{"compound": "Cd2 Lu1 O6 Sb1", "space_group": "C2/m", "method": "r2SCAN meta-GGA", "formation energy from the elements [eV per atom]": -2.11}
{"compound": "intermetallic Ti₆MoFe", "space_group": "I4/mmm", "method": "HSE06 hybrid DFT", "remark": "doubtful: it includes the strain energy of another functional's geometry", "formation energy from the elements [eV per atom]": 0.09}
{"compound": "intermetallic CaLa₂Zn₆", "space_group": "P6/mmm", "method": "SG4", "formation energy from the elements [eV per atom]": -0.28}
{"compound": "C3 Ge2 Sn7", "space_group": "Cm", "method": "r2SCAN meta-GGA", "formation energy from the elements [eV per atom]": 0.60}
{"compound": "MnGaB", "space_group": "Cmmm", "method": "RPA@PBEsol", "remark": "doubtful: it includes the strain energy of another functional's geometry", "formation energy from the elements [eV per atom]": -0.29}
{"compound": "VPt2Te6", "space_group": "P-3m1", "method": "TM", "remark": "doubtful: it includes the strain energy of another functional's geometry", "formation energy from the elements [eV per atom]": -0.36}
{"compound": "Ga1 Sb1 Se1 Te2", "space_group": "R3m", "method": "vdW-DF-C09", "formation energy from the elements [eV per atom]": -0.24}
{"compound": "MgCdZn4O6", "space_group": "P3", "method": "HSE06 hybrid DFT", "formation energy from the elements [eV per atom]": -1.67}
{"compound": "intermetallic Ti₃Ru₂Ga₃", "space_group": "P6̄2m", "method": "MS1", "remark": "doubtful: it includes the strain energy of another functional's geometry", "formation energy from the elements [eV per atom]": -0.55}
{"compound": "As2 Br2 Se1 Te1", "space_group": "Cm", "method": "DFT-LDA", "remark": "doubtful: it includes the strain energy of another functional's geometry", "formation energy from the elements [eV per atom]": -0.26}
{"compound": "AgIn", "space_group": "R-3m", "method": "PET-OMAD-S (machine-learned potential)", "formation energy from the elements [eV per atom]": 0.00}
{"compound": "Cd1 Hg3 Se2 Te2", "space_group": "Cmm2", "method": "BEEF-vdW", "formation energy from the elements [eV per atom]": -0.17}